Relaxed structures from a DFT study of In on Hf's site near the interface of amorphous HfO2 on amorphous InGa3Zn2O8

They can include metastable forms and reference structures, such as a clean host or a free molecule. Learned potentials proposed many of the starting structures, and made any amorphous part.

A periodic cell (Ga30Hf39In11O160Zn20, charge +1), relaxed in HSE06:
260
Lattice="11 0 0 0 11 0 0 0 25.96" pbc="T T T"
O 8.024 1.068 0.007
Ga 0.864 4.861 0.191
O 0.486 1.262 0.356
O 6.29 8.744 0.35
O 4.276 0.073 0.571
Ga 1.851 9.339 0.599
Zn 4.613 1.994 0.809
O 4.814 4.794 0.83
O 0.418 8.153 0.928
O 3.475 8.552 1.022
In 9.679 2.346 1.089
O 10.201 5.899 1.07
O 4.573 6.187 1.068
Zn 7.185 1.085 1.743
O 1.822 5.508 1.688
O 7.182 5.7 1.825
Zn 6.923 7.677 1.875
Ga 4.665 9.799 1.936
In 9.982 9.781 1.87
O 3.034 2.119 2.04
O 1.158 10.409 1.995
Ga 1.363 1.324 2.091
Ga 0.568 6.784 2.308
O 8.805 8.091 2.334
O 5.796 2.257 2.426
O 0.413 2.948 2.385
O 9.269 0.702 2.483
O 8.717 3.571 2.544
Ga 8.911 5.458 2.543
Zn 2.686 3.911 2.622
O 6.364 10.533 2.573
Zn 5.911 4.239 2.691
In 3.504 6.814 2.79
O 5.244 8.048 3.062
O 1.765 7.938 3.161
O 3.616 10.392 3.392
Zn 4.226 1.314 3.507
O 4.206 4.838 3.521
O 10.618 5.751 3.558
Ga 1.808 9.784 3.744
Ga 0.177 4.011 3.878
O 10.392 9.606 4.025
O 1.239 0.781 4.099
Zn 8.197 2.773 4.233
O 8.239 6.117 4.264
Ga 6.885 10.635 4.29
In 9.127 7.988 4.492
In 10.175 0.63 4.591
O 1.856 3.995 4.569
O 6.646 3.726 4.83
Ga 5.684 7.996 4.819
O 7.258 8.963 4.932
O 10.105 3.003 5.042
O 3.144 6.631 5.003
O 8.094 0.888 5.05
O 3.808 2.154 5.167
Ga 3.368 4.828 5.252
Ga 7.262 5.285 5.539
O 5.731 0.214 5.621
O 1.762 9.346 5.578
O 5.882 6.447 5.718
In 2.05 1.438 5.945
Zn 5.264 2.949 6.086
Ga 2.72 7.921 6.147
O 4.549 8.618 6.284
O 9.827 7.934 6.451
O 10.934 0.396 6.597
Zn 0.127 9.361 6.692
Ga 10.545 3.478 6.818
Ga 7.177 0.654 6.862
O 4.169 4.463 6.877
Ga 4.675 10.36 6.878
O 1.212 2.805 7.243
O 8.044 5.161 7.207
O 10.651 5.244 7.201
O 3.084 0.117 7.343
Zn 5.667 7.202 7.44
O 6.456 2.252 7.45
Ga 9.222 6.613 7.582
O 9.343 2.468 7.76
O 2.045 7.474 7.775
O 8.489 10.685 7.756
O 6.032 10.515 8.125
Ga 9.966 0.736 8.197
O 7.455 7.601 8.191
Zn 0.962 5.913 8.346
In 7.77 3.575 8.647
O 0.499 9.808 8.664
Ga 4.239 4.66 8.785
Ga 7.561 9.363 8.797
O 4.57 6.658 8.909
Ga 2.276 10.386 8.858
Zn 1.794 2.669 9.015
Zn 5.47 1.615 9.103
O 3.815 2.865 9.174
O 10.246 6.888 9.223
O 6.071 4.631 9.485
Ga 2.894 7.416 9.47
O 3.557 9.214 9.506
O 2.418 5.463 9.617
O 1.98 0.803 9.951
Ga 10.794 8.709 10.013
O 9.91 0.956 10.056
O 7.174 2.058 10.057
O 8.996 9.286 10.12
In 6.356 6.626 10.174
O 6.435 8.908 10.352
O 8.868 4.18 10.464
O 4.838 0.645 10.617
O 1.417 7.862 10.62
O 1.109 3.166 10.732
Ga 9.567 5.885 10.69
Ga 4.859 9.85 10.748
Ga 8.302 0.945 11.002
Zn 0.511 0.457 11.123
In 3.376 1.975 11.191
O 8.147 6.88 11.151
Ga 1.856 4.789 11.424
Zn 7.264 3.493 11.558
Ga 7.955 8.831 11.648
O 3.558 4.006 11.688
O 10.993 5.352 11.696
O 0.133 9.61 11.849
O 5.128 6.681 11.85
In 10.292 3.149 12.026
O 7.661 10.693 12.179
O 4.551 9.358 12.437
O 8.374 2.101 12.485
Ga 4.733 5.071 12.523
Ga 1.163 8.043 12.51
O 0.037 1.306 12.814
O 2.131 6.332 12.84
O 2.879 0.964 12.921
O 6.223 4.113 12.966
Zn 5.731 8.023 13.232
O 1.307 3.744 13.311
O 7.625 8.257 13.336
O 10.614 7.426 13.416
Zn 10.424 10.433 13.462
Zn 3.464 10.218 13.668
O 9.73 4.198 13.807
Hf 0.258 5.535 13.874
Hf 7.423 0.797 14.092
Hf 1.605 1.972 14.088
O 2.126 8.627 14.075
O 4.309 5.259 14.363
Zn 8.937 7.505 14.539
O 5.747 2.025 14.707
Hf 3.179 6.924 14.733
O 8.949 10.694 14.708
Hf 5.73 4.016 15.044
O 4.923 7.941 14.987
O 0.539 10.785 15.071
O 8.486 2.136 15.327
O 6.135 10.617 15.287
O 1.657 5.676 15.381
O 3.057 2.478 15.489
O 7.314 5.058 15.591
O 10.069 5.96 15.608
O 3.304 10.594 15.552
O 0.435 2.195 15.74
Hf 9.122 4.103 15.799
Hf 9.958 0.858 16.1
Hf 4.602 1.006 16.11
O 7.952 7.927 16.157
Hf 1.564 9.453 16.171
Hf 6.153 8.861 16.466
O 2.694 7.675 16.621
O 10.986 8.111 16.734
O 5.404 3.934 17.034
Hf 1.823 3.003 17.148
O 10.938 4.119 17.052
Hf 0.663 6.199 17.094
O 10.081 10.39 17.502
O 5.914 1.181 17.629
O 5.469 7.166 17.562
O 8.431 4.277 17.714
Hf 6.828 5.607 17.826
Hf 9.12 8.494 17.765
O 9.518 1.842 17.876
O 3.471 1.874 17.877
O 7.469 9.687 17.94
O 2.147 10.095 17.902
O 2.142 4.834 18.035
O 4.935 9.675 17.989
O 1.027 1.794 18.548
Hf 3.655 8.068 18.461
O 8.216 6.843 18.692
Hf 5.245 2.829 18.804
Hf 10.037 3.656 18.898
O 10.728 5.766 18.923
O 1.626 7.511 19.018
Hf 10.038 0.428 19.25
Hf 6.367 10.924 19.238
Hf 2.616 0.512 19.313
O 6.073 4.734 19.447
O 10.094 8.437 19.587
O 3.804 6.439 19.69
O 6.882 2.076 19.794
O 4.574 0.937 19.989
Hf 1.741 5.629 19.954
O 3.197 9.389 20.121
O 8.341 10.791 20.139
O 0.734 10.773 20.155
O 8.831 4.527 20.271
O 4.125 3.454 20.401
O 0.683 3.915 20.355
O 9.829 2.086 20.464
Hf 9.428 6.498 20.467
Hf 0.939 8.771 20.547
O 6.124 9.758 20.99
O 2.281 1.632 21.119
Hf 4.694 5.319 21.19
Hf 7.561 3.274 21.262
O 0.364 6.797 21.307
O 8.019 7.669 21.36
Hf 0.492 2.323 21.563
O 2.611 5.635 21.791
Hf 8.096 9.607 21.795
Hf 4.334 9.046 21.876
Hf 4.139 2.003 21.958
O 6.583 4.894 22.007
O 5.268 7.168 22.035
O 10.26 9.491 21.979
O 2.209 8.458 22.223
O 6.173 2.143 22.449
O 9.074 5.702 22.514
O 4.108 10.978 22.473
O 4.186 3.948 22.856
O 8.611 2.853 22.952
Hf 7.18 6.626 22.988
Hf 1.577 6.788 23.139
O 0.366 3.487 23.186
O 0.366 0.936 23.253
O 8.633 10.766 23.492
O 7.215 8.658 23.555
Hf 10.615 10.159 23.789
O 3.047 1.716 23.992
Hf 9.554 4.393 23.963
O 4.315 8.998 23.966
O 0.176 8.201 24.069
Hf 7.032 2.12 24.322
O 6.011 0.28 24.515
O 5.76 5.937 24.53
O 3.031 6.345 24.482
Hf 3.833 10.876 24.516
O 0.229 5.822 24.613
Hf 1.187 2.204 24.676
Hf 4.098 4.516 24.715
O 8.415 6.399 24.824
O 1.862 10.237 24.973
Hf 7.395 9.967 25.055
O 5.378 2.903 25.222
O 8.018 3.741 25.206
O 2.283 3.822 25.449
In 4.63 7.571 25.373
Hf 10.043 7.351 25.494
O 10.629 3.523 25.613
O 9.406 9.434 25.665
Zn 7.017 5.228 25.917

A periodic cell (Ga30Hf39In11O160Zn20, charge -1), relaxed in HSE06:
260
Lattice="11 0 0 0 11 0 0 0 25.96" pbc="T T T"
O 6.235 8.511 0.097
Ga 0.877 4.853 0.154
O 0.644 1.347 0.409
Ga 1.797 9.381 0.563
O 4.276 0.005 0.658
O 4.517 5.627 0.749
O 10.296 5.861 0.937
O 0.419 8.165 0.897
O 3.399 8.478 0.949
Zn 4.773 1.891 0.981
In 9.766 2.439 1.107
O 7.788 9.975 1.316
O 1.825 5.521 1.647
Zn 7.322 0.842 1.707
O 7.188 5.836 1.709
Zn 7.066 7.948 1.771
In 9.82 9.783 1.846
Ga 4.507 9.743 2.049
O 1.071 10.389 1.981
Zn 5.691 4.56 2.059
Ga 1.421 1.298 2.153
O 3.168 2.033 2.201
O 6.227 2.61 2.152
Ga 0.519 6.779 2.266
O 0.613 3.03 2.409
In 3.49 6.751 2.37
O 8.99 7.754 2.376
O 9.382 0.866 2.485
Ga 8.9 5.635 2.535
O 8.936 3.741 2.559
Zn 2.621 3.853 2.704
O 5.216 8.045 2.866
O 5.798 0.028 2.96
O 1.743 7.832 3.152
O 4.221 4.915 3.39
O 10.605 5.797 3.547
O 3.388 10.152 3.482
Zn 7.561 2.902 3.599
Zn 4.078 0.997 3.691
Ga 1.57 9.639 3.728
Ga 0.151 4.069 3.888
O 10.274 9.627 3.996
O 1.185 0.748 4.104
O 8.209 6.028 4.325
In 10.095 0.775 4.505
In 9.017 7.957 4.507
Ga 6.743 10.623 4.458
O 1.885 4.268 4.585
Ga 5.402 7.844 4.711
O 7.061 8.859 4.712
O 3.478 6.902 4.916
O 8.033 0.919 4.953
O 10.249 2.954 5.041
O 6.637 3.547 5.111
Ga 3.449 5.059 5.159
O 3.709 1.944 5.275
Ga 7.223 5.184 5.567
O 1.615 9.294 5.588
O 5.9 6.422 5.731
O 5.864 0.221 5.967
In 1.921 1.263 6.015
Ga 2.754 8.02 6.147
Zn 5.077 2.906 6.159
O 4.565 8.684 6.364
O 9.721 7.898 6.463
O 10.801 0.322 6.573
Zn 0.004 9.323 6.67
Ga 7.434 1.082 6.751
Ga 10.453 3.393 6.803
O 4.069 4.518 6.837
Ga 4.736 10.374 7.107
O 1.058 2.637 7.321
O 10.543 5.137 7.299
O 7.947 5.183 7.291
O 3.026 0.009 7.392
Zn 5.657 7.238 7.416
O 6.321 2.307 7.573
O 9.095 2.329 7.583
Ga 9.127 6.605 7.622
O 2.041 7.421 7.726
O 8.294 10.761 7.798
Ga 9.901 0.648 8.197
O 7.399 7.642 8.239
Zn 0.929 5.885 8.283
O 5.769 10.391 8.611
In 7.69 3.595 8.678
O 0.414 9.791 8.665
Ga 4.215 4.663 8.762
O 4.544 6.651 8.893
Ga 7.443 9.41 8.855
Ga 2.199 10.334 8.898
Zn 1.782 2.65 9.027
Zn 5.471 1.532 9.184
O 3.774 2.874 9.164
O 10.199 6.887 9.218
Ga 2.852 7.384 9.456
O 6.016 4.63 9.56
O 2.372 5.458 9.605
O 3.452 9.174 9.59
O 1.955 0.772 9.973
O 9.902 0.982 10.03
Ga 10.727 8.681 10.011
O 7.177 2.051 10.096
O 8.95 9.31 10.125
In 6.323 6.636 10.187
O 8.867 4.152 10.448
O 6.427 8.829 10.481
O 1.339 7.82 10.609
Ga 9.555 5.859 10.682
Ga 4.867 9.885 10.671
O 4.829 0.704 10.778
O 1.122 3.145 10.762
Ga 8.311 0.937 11.016
Zn 0.482 0.439 11.13
In 3.314 1.993 11.212
O 8.144 6.847 11.169
Ga 1.842 4.802 11.407
Zn 7.248 3.475 11.565
O 3.528 4.012 11.71
O 10.975 5.321 11.695
Ga 7.955 8.802 11.675
O 5.093 6.667 11.868
O 0.091 9.595 11.852
In 10.287 3.145 12.045
O 7.699 10.682 12.206
O 4.534 9.374 12.386
O 8.369 2.099 12.502
Ga 4.725 5.055 12.533
Ga 1.136 8.03 12.496
O 10.99 1.286 12.812
O 2.109 6.312 12.825
O 2.813 0.943 12.924
O 6.221 4.108 12.973
Zn 5.701 8.055 13.19
O 1.268 3.708 13.347
O 10.596 7.402 13.41
O 7.608 8.237 13.361
Zn 10.39 10.415 13.467
Zn 3.461 10.217 13.627
O 9.705 4.202 13.813
Hf 0.255 5.517 13.878
O 2.113 8.614 14.048
Hf 7.416 0.793 14.093
Hf 1.561 1.925 14.111
O 4.304 5.244 14.378
Zn 8.922 7.456 14.538
O 5.73 2.017 14.711
Hf 3.181 6.926 14.714
O 8.934 10.68 14.727
Hf 5.741 4.01 15.048
O 4.923 7.937 14.965
O 0.544 10.805 15.055
O 8.47 2.126 15.336
O 6.132 10.61 15.27
O 1.66 5.684 15.371
O 3.023 2.431 15.498
O 3.306 10.575 15.523
O 7.331 5.046 15.592
O 10.076 5.943 15.615
O 0.391 2.201 15.758
Hf 9.141 4.079 15.816
Hf 9.943 0.848 16.11
Hf 4.602 0.983 16.119
O 7.954 7.894 16.157
Hf 1.574 9.458 16.158
Hf 6.16 8.853 16.439
O 2.71 7.685 16.598
O 10.995 8.109 16.707
O 5.404 3.929 17.023
O 10.956 4.119 17.06
Hf 0.677 6.202 17.091
Hf 1.824 2.988 17.155
O 5.481 7.172 17.548
O 10.098 10.381 17.498
O 5.944 1.194 17.611
O 8.443 4.269 17.718
Hf 6.848 5.61 17.811
Hf 9.128 8.489 17.751
O 9.523 1.834 17.879
O 3.493 1.873 17.882
O 4.933 9.694 17.919
O 7.479 9.682 17.908
O 2.135 10.114 17.881
O 2.17 4.827 18.011
Hf 3.679 8.066 18.447
O 1.044 1.778 18.551
O 8.233 6.838 18.681
Hf 5.271 2.827 18.807
Hf 10.06 3.647 18.912
O 10.746 5.759 18.912
O 1.651 7.507 18.979
Hf 6.403 10.934 19.226
Hf 10.068 0.418 19.252
Hf 2.671 0.497 19.323
O 6.075 4.745 19.41
O 10.128 8.427 19.543
O 3.824 6.438 19.669
O 6.91 2.084 19.798
Hf 1.77 5.621 19.93
O 4.624 0.929 19.968
O 3.241 9.422 20.075
O 8.363 10.797 20.115
O 0.768 10.782 20.173
O 0.726 3.893 20.323
O 8.861 4.519 20.276
O 4.188 3.439 20.432
O 9.876 2.075 20.45
Hf 9.449 6.499 20.461
Hf 0.957 8.765 20.516
O 6.141 9.754 20.931
O 2.36 1.609 21.12
Hf 4.726 5.321 21.198
Hf 7.586 3.264 21.286
O 0.401 6.785 21.265
O 8.05 7.684 21.323
Hf 0.559 2.279 21.539
O 2.647 5.591 21.746
Hf 8.092 9.623 21.812
Hf 4.365 9.06 21.877
O 10.271 9.45 21.932
Hf 4.2 2.027 22.018
O 6.63 4.913 21.954
O 5.279 7.184 21.999
O 2.274 8.431 22.123
O 6.22 2.16 22.507
O 9.115 5.722 22.5
O 4.233 10.995 22.503
O 8.698 2.808 22.913
O 4.236 3.979 22.901
Hf 7.206 6.679 22.97
O 0.482 3.459 23.131
Hf 1.64 6.77 23.089
O 0.416 0.932 23.234
O 7.165 8.713 23.48
O 8.663 10.752 23.471
Hf 10.652 10.144 23.736
Hf 9.666 4.354 23.851
O 4.26 8.983 23.948
O 3.157 1.71 24
O 0.365 8.213 23.995
Hf 7.099 2.215 24.414
O 5.818 5.907 24.424
O 3.056 6.33 24.425
O 0.288 5.789 24.492
Hf 3.941 10.859 24.553
O 6.094 0.326 24.701
Hf 1.28 2.165 24.678
Hf 4.156 4.523 24.802
O 8.445 6.676 24.762
O 8.031 3.965 25.014
O 1.916 10.328 24.974
Hf 7.485 9.927 25.155
In 4.621 7.477 25.325
O 5.419 2.996 25.397
Hf 10.187 7.362 25.392
O 10.673 3.497 25.529
O 2.327 3.808 25.465
O 9.589 9.411 25.459
Zn 7.195 5.508 25.797
O 8.224 1.353 25.907

A periodic cell (Ga30Hf39In11O160Zn20, net moment 1 μB), relaxed in HSE06:
260
Lattice="11 0 0 0 11 0 0 0 25.96" pbc="T T T"
Ga 0.855 4.845 0.161
O 6.371 8.554 0.152
O 0.626 1.326 0.393
Ga 1.796 9.355 0.559
O 4.296 0.009 0.65
O 4.522 5.692 0.771
O 0.438 8.118 0.891
Zn 4.712 1.922 0.952
O 10.244 5.85 0.963
O 3.42 8.489 0.963
In 9.75 2.379 1.085
O 7.593 10.002 1.22
Zn 7.208 0.909 1.672
O 1.806 5.497 1.653
O 7.2 5.791 1.705
In 9.824 9.745 1.815
Zn 7.026 7.813 1.854
O 1.063 10.369 1.962
Ga 1.409 1.279 2.145
Zn 5.673 4.554 2.067
Ga 4.495 9.769 2.073
O 3.145 2.029 2.193
O 6.176 2.605 2.154
Ga 0.509 6.748 2.275
O 8.945 7.842 2.347
O 9.28 0.747 2.421
O 0.568 2.992 2.409
In 3.473 6.754 2.406
O 8.884 3.644 2.542
Ga 8.903 5.526 2.525
Zn 2.613 3.846 2.704
O 5.219 8.05 2.873
O 5.78 0.038 2.978
O 1.721 7.816 3.158
O 4.211 4.91 3.386
O 10.576 5.754 3.539
O 3.359 10.158 3.482
Zn 7.523 2.845 3.637
Zn 4.058 1.005 3.704
Ga 1.533 9.63 3.731
Ga 0.163 4.035 3.905
O 10.299 9.608 3.98
O 1.156 0.738 4.085
O 8.175 6.025 4.268
In 10.074 0.746 4.489
In 9.017 7.943 4.492
Ga 6.736 10.63 4.47
O 1.886 4.274 4.57
Ga 5.404 7.856 4.727
O 7.07 8.867 4.694
O 8.018 0.95 4.929
O 3.479 6.904 4.905
O 10.236 2.93 5.038
O 6.591 3.557 5.103
Ga 3.451 5.059 5.164
O 3.676 1.938 5.285
Ga 7.217 5.182 5.55
O 1.615 9.294 5.589
O 5.908 6.431 5.73
O 5.868 0.228 5.975
In 1.895 1.217 6.022
Ga 2.759 8.021 6.149
Zn 5.048 2.896 6.182
O 9.726 7.872 6.439
O 4.57 8.685 6.357
O 10.787 0.298 6.55
Zn 0.005 9.297 6.677
Ga 7.445 1.094 6.762
Ga 10.44 3.373 6.806
O 4.059 4.525 6.838
Ga 4.741 10.373 7.117
O 1.036 2.599 7.324
O 10.546 5.118 7.295
O 7.955 5.169 7.264
Zn 5.663 7.224 7.427
O 3.025 10.991 7.393
O 6.315 2.31 7.573
O 9.076 2.305 7.57
Ga 9.124 6.597 7.619
O 2.039 7.418 7.721
O 8.298 10.744 7.777
Ga 9.906 0.623 8.193
O 7.411 7.634 8.23
Zn 0.925 5.877 8.284
O 5.778 10.386 8.613
In 7.685 3.598 8.678
O 0.407 9.795 8.659
Ga 4.206 4.666 8.774
O 4.544 6.652 8.897
Ga 7.447 9.401 8.853
Ga 2.199 10.329 8.906
Zn 1.78 2.647 9.023
Zn 5.472 1.534 9.188
O 3.771 2.872 9.155
O 10.201 6.883 9.207
Ga 2.849 7.382 9.455
O 6.014 4.634 9.554
O 2.373 5.456 9.602
O 3.454 9.169 9.59
O 1.953 0.77 9.973
O 9.9 0.979 10.021
Ga 10.725 8.681 10.013
O 7.176 2.056 10.097
O 8.95 9.31 10.122
In 6.322 6.631 10.202
O 8.866 4.155 10.439
O 6.428 8.822 10.479
O 1.336 7.82 10.604
Ga 9.557 5.86 10.679
Ga 4.869 9.879 10.674
O 4.825 0.699 10.773
O 1.125 3.144 10.76
Ga 8.311 0.939 11.012
Zn 0.478 0.444 11.128
In 3.314 1.991 11.209
O 8.149 6.85 11.168
Ga 1.846 4.798 11.412
Zn 7.255 3.478 11.571
O 3.538 4.012 11.701
O 10.976 5.32 11.694
Ga 7.955 8.805 11.675
O 0.094 9.596 11.849
O 5.095 6.662 11.88
In 10.292 3.147 12.045
O 7.696 10.686 12.201
O 4.536 9.369 12.389
O 8.379 2.1 12.498
Ga 4.729 5.048 12.541
Ga 1.141 8.031 12.495
O 0 1.289 12.814
O 2.113 6.315 12.823
O 2.825 0.947 12.928
O 6.231 4.109 12.984
Zn 5.705 8.054 13.195
O 1.28 3.715 13.338
O 10.602 7.405 13.411
O 7.611 8.241 13.362
Zn 10.402 10.415 13.466
Zn 3.463 10.218 13.626
O 9.714 4.201 13.819
Hf 0.26 5.52 13.877
Hf 7.423 0.796 14.09
Hf 1.571 1.934 14.107
O 2.117 8.613 14.053
O 4.309 5.238 14.385
Zn 8.929 7.463 14.533
O 5.739 2.021 14.721
Hf 3.189 6.925 14.714
O 8.941 10.683 14.72
O 4.932 7.934 14.973
Hf 5.75 4.013 15.057
O 0.552 10.804 15.057
O 8.477 2.13 15.333
O 6.139 10.612 15.273
O 1.67 5.681 15.37
O 3.034 2.432 15.502
O 3.314 10.572 15.525
O 7.34 5.047 15.607
O 10.087 5.944 15.62
O 0.402 2.206 15.754
Hf 9.15 4.081 15.818
Hf 9.952 0.851 16.1
Hf 4.61 0.979 16.116
O 7.97 7.899 16.158
Hf 1.584 9.458 16.157
Hf 6.173 8.852 16.437
O 2.718 7.679 16.602
O 0.007 8.108 16.715
O 5.418 3.948 17.044
O 10.968 4.12 17.066
Hf 0.689 6.201 17.086
Hf 1.833 2.988 17.152
O 10.111 10.384 17.49
O 5.949 1.2 17.614
O 5.497 7.174 17.56
O 8.458 4.273 17.73
Hf 6.859 5.606 17.822
Hf 9.142 8.492 17.75
O 9.538 1.841 17.871
O 3.501 1.875 17.887
O 4.947 9.697 17.926
O 7.491 9.685 17.909
O 2.159 10.099 17.89
O 2.181 4.825 18.015
Hf 3.693 8.068 18.444
O 1.053 1.771 18.551
O 8.25 6.841 18.688
Hf 5.276 2.827 18.809
Hf 10.071 3.651 18.91
O 10.764 5.763 18.919
O 1.669 7.509 18.993
Hf 10.097 0.427 19.235
Hf 6.416 10.937 19.217
Hf 2.683 0.495 19.317
O 6.117 4.728 19.445
O 10.143 8.435 19.552
O 3.842 6.43 19.668
O 6.918 2.081 19.798
Hf 1.786 5.623 19.927
O 4.631 0.935 19.978
O 3.262 9.411 20.091
O 8.386 10.803 20.101
O 0.788 10.784 20.172
O 0.742 3.898 20.33
O 8.884 4.528 20.293
O 9.89 2.076 20.444
O 4.196 3.45 20.441
Hf 9.469 6.509 20.456
Hf 0.978 8.771 20.52
O 6.161 9.768 20.937
O 2.367 1.614 21.117
Hf 4.729 5.332 21.202
Hf 7.57 3.297 21.26
O 0.412 6.793 21.275
O 8.066 7.696 21.325
Hf 0.567 2.283 21.527
O 2.657 5.611 21.755
Hf 8.133 9.634 21.779
Hf 4.388 9.069 21.876
O 10.308 9.463 21.94
Hf 4.194 2.031 22.01
O 6.628 4.934 21.99
O 5.294 7.199 21.999
O 2.282 8.451 22.16
O 6.207 2.185 22.499
O 9.12 5.743 22.52
O 4.215 10.995 22.508
O 8.672 2.825 22.901
O 4.227 3.991 22.916
Hf 7.211 6.706 22.963
O 0.475 3.462 23.133
Hf 1.632 6.783 23.09
O 0.445 0.936 23.232
O 7.172 8.759 23.465
O 8.715 10.767 23.455
Hf 10.7 10.149 23.744
Hf 9.668 4.347 23.835
O 3.152 1.717 24.015
O 0.331 8.204 24.008
O 4.332 8.99 23.982
Hf 7.062 2.263 24.389
O 3.046 6.359 24.443
O 0.273 5.792 24.521
O 5.809 5.968 24.45
O 6.073 0.368 24.648
Hf 3.93 10.865 24.55
Hf 1.274 2.181 24.673
Hf 4.129 4.562 24.794
O 8.414 6.717 24.773
O 8.041 3.965 25.026
O 1.913 10.29 24.962
Hf 7.52 10.027 25.05
O 5.407 3.045 25.407
Hf 10.162 7.359 25.407
In 4.62 7.5 25.367
O 10.659 3.488 25.535
O 2.322 3.82 25.472
O 9.602 9.461 25.523
Zn 7.196 5.503 25.783
O 8.18 1.309 25.873
